Simulation summary

* HfTiNi4 (space group F-43m): DFT (r2SCAN) formation energy -0.41 eV per atom
* GaBiF6 (space group R-3, #148), -0.5% equibiaxial strain in (11-20): PBE0+SOC (remark: doubtful: the k-points may have missed a band edge, or a crossing of bands) calculated electronic band gap 6.33 eV
* PbHgF6 (space group R-3, #148), in the HgSnF6 lattice: DFT (r2SCAN) softest optical mode frequency at q = 0 (negative if unstable) 61.78 cm⁻¹
* AsFCl2 (space group Cm), at 4.5 GPa: DD-RSH-CAM calculated direct band gap 5.124 eV
* MoNbTiSi (space group P4mm, #99): DFT-PBEsol C13 129.3 GPa, C33 341.4 GPa, C44 92.51 GPa, direction-averaged Drude plasma frequency 4.470 eV, unscreened plasma energy in the basal plane 4.667 eV, Drude plasma frequency for light polarized along c 4.049 eV
* Si7C (space group Pmm2, #25), +2.4% uniaxial deformation along [010]: DFT (r2SCAN) largest Si–ligand distance in the first coordination shell 2.437 Å, average Poisson strain -0.627 %
* PtHf2Se6 (space group P-3m1, #164), in the Hf2PtS6 lattice: r²SCAN+D3(BJ) mean nearest-neighbour distance 2.572 Å, Se-site bond length averaged over the 3 nearest neighbours 2.573 Å
* ordered Na0.5Li0.5BeAs (space group P-3m1, #164): PBEsol on HSE06 bands + spin-orbit coupling isotropic average of the electron mobility at T = 300 K 61.34 cm²/(V s), μ_n (⊥ c, T = 300 K) 50.81 cm²/(V s), c-axis electron mobility μ_n (300 K) 82.40 cm²/(V s), p-type carrier mobility at 300 K (orientational average) 93.39 cm²/(V s), basal-plane hole mobility at 300 K 135.5 cm²/(V s), μ_h along c at 300 K 9.234 cm²/(V s)